Crystal & Symmetry & System & Functional & Remark & Result \\
\hline
Li₄NCl & R3̄m & biaxial ε_∥ = -2%, (0001) plane & GLLB-SC & doubtful & m_h* (harmonic average over directions) 1.079 mₑ \\
ordered AlAs₀.₂₅Sb₀.₇₅ & R3m & biaxial ε_∥ = +3%, (0001) plane & PBE0 & - & computed E_gap 1.32 eV \\
half-Heusler lithium zinc phosphide & - & - & vdW-DF-C09 & - & ν_H 0.187; polycrystalline longitudinal sound velocity 6.297 km/s; transverse elastic wave velocity in the polycrystal 3.908 km/s; θ_D^el 513.8 K \\
rock-salt InN & Fm-3m & - & r2SCAN meta-GGA & - & shear modulus (VRH average) 106.9 GPa; Hill Young's modulus E_H 269.1 GPa; elastic stiffness c11 289.9 GPa; elastic stiffness c12 133.6 GPa; elastic stiffness c44 131.9 GPa \\
RuCuAl₂ & P4/mmm & - & DFT-LDA & - & E_f -0.52 eV/atom \\
Cs₂S (caesium sulfide) & - & isolated sheet & HSE06 hybrid DFT & - & ionization potential 2.69 eV \\
CaCoNiAs2 & I-4m2 & - & DFT (PBEsol) & - & magnetization M 0.18 μB per atom \\
GeTiO3 & Pm-3m & - & SevenNet-0 (machine-learned potential) & - & bulk modulus 207 GPa \\
La₃VIn₄ & Cmcm & - & DFT (PBE) & - & magnetization M 0.48 μB per atom \\
MgHfSb2 & R-3m & - & PET-OMAD-S (machine-learned potential) & - & lowest optical phonon frequency at Γ (imaginary shown as negative) 99.81 cm-1 \\
ordered Sc₀.₇₅In₀.₂₅N & R3̄m & - & DFT (PBEsol) & - & V/N 11.5 Å³/atom \\
BiSb₃S₆ & R3m & at the lattice parameters of BiSb₃Se₆ & PBE+D3 & - & computed E_gap 0.29 eV \\
Co₄NiSi₁₀ & C2/m & -2.4% uniaxial strain parallel to [010] & DFT (PBE) & - & density of states N(E) averaged over approximately E_F ± 0.4 eV 0.289 states/eV per atom; strain energy per atom 4.381 meV atom⁻¹; tension-positive uniaxial stress -4.351 GPa \\
Bi₃SbSe₃Te₃ & R3m & - & HSE03 & - & computed E_gap 0.39 eV \\
ordered Ta₀.₄Nb₀.₆N & C2/m & pressure: 8 GPa & r2SCAN meta-GGA & - & density of states N(E) averaged over approximately E_F ± 0.2 eV 0.370 states/eV per atom \\
InGa₅Se₄S₂ & Cm & - & PBE+D3(BJ) & - & minimum first-shell distance around In 2.516 angstrom; longest In–neighbour distance in the first coordination sphere 2.634 angstrom \\
BiSc₂F₉ & Cmmm & - & PW91 & - & computed E_gap 4.54 eV \\
Fe₂CoPt₃Ni₂ & Pmm2 & +1.5% (001) biaxial strain, out-of-plane dimension fixed & DFT (PBEsol) & doubtful & magnetization M 1.28 μB per atom \\
YScAlN3 & P3m1 & - & DFT (PBEsol) & - & elastic stiffness c33 428.6 GPa; elastic stiffness c44 123.3 GPa; ν_H 0.248; polycrystalline longitudinal sound velocity 8.569 km/s; transverse elastic wave velocity in the polycrystal 4.957 km/s; θ_D^el 731.4 K \\
WAl & P4/mmm & - & DFT (PBE) & doubtful: the cell is unstable against strain in DFT & elastic stiffness c11 418.6 GPa; elastic stiffness c12 71.50 GPa; elastic stiffness c13 120.3 GPa; elastic stiffness c33 298.5 GPa; elastic stiffness c44 79.89 GPa \\
CuBr₂ (copper(II) bromide) & P4/mmm & - & PBE+D3(BJ) & - & average v_F 4.649 10⁵ m/s; elastic stiffness c11 116.1 GPa; elastic stiffness c12 39.73 GPa; elastic stiffness c13 -1.14 GPa; elastic stiffness c33 18.76 GPa; elastic stiffness c44 -2.50 GPa \\
Sn3SSe3Te2 & - & sheet & r2SCAN+rVV10 & doubtful & EA 5.56 eV \\
InFe₃O₆ & R3 & - & PET-OMat-S (machine-learned potential) & - & lowest optical phonon frequency at Γ (imaginary shown as negative) 138.7 cm-1 \\
PtNi₃GeSi₃ & Pm & +2.4% uniaxial strain parallel to [010] & DFT (PBEsol) & - & longest Pt–neighbour distance in the first coordination sphere 2.763 angstrom; average transverse strain -0.919 % \\